| crystal | case | method | remark | log10[uptake rate on W(110) / uptake rate on Si3N4] at 150 °C | log10[uptake rate on W(110) / uptake rate on Si3N4] at 250 °C | log10[uptake rate on W(110) / uptake rate on Si3N4] at 350 °C |
|---|---|---|---|---|---|---|
| bare W(110) surface versus an amorphous Si3N4 surface with 4.3 NH2 per nm² and 4.3 NH per nm² | initial uptake of methoxo(methyl)bis(methylcyclopentadienyl)hafnium after the inhibitor aniline (100 Pa; a full layer wherever it stays), precursor at 10 Pa | transition-state theory on rev-vdW-DF2//r2SCAN+rVV10 (no better than guessing on published processes) | this method missed its lab check on sticking probabilities; first steps on ideal surfaces, not a film's selectivity; one patch of a glass that a learned potential made; the slab has a lower form; this approach missed its lab check on selectivity; uptake on W(110) may be too high | 5.8 | 4.8 | 4.2 |